Crystal, Space group, Method, Remark, ΔH_f [eV per atom]
monoclinic ordered Sn0.5Si0.5O2, "P2, #3", PBE, -, -2.0
monoclinic PtSe2O5, "C2/c, #15", r²SCAN+rVV10, doubtful: it includes the strain energy of another functional's geometry, -0.7